Computed values

compound & case & theory & remark & shortest Si-Mo bond length between adsorbate and surface [Å] & shortest Cl-Mo bond length between adsorbate and surface [Å] & shortest H-Mo bond length between adsorbate and surface [Å] & largest adsorption-induced change in Si-H bond length [Å] & largest adsorption-induced change in Si-Cl bond length [Å] \\
\hline
SiH2Cl2 on clean Mo(110) & molecular adsorption, coverage 0.89 nm⁻² & r2SCAN+rVV10 & at best metastable, as a reacted form is lower in r2SCAN+rVV10 & 2.49 & 2.59 & 1.82 & 0.246 & 0.218 \\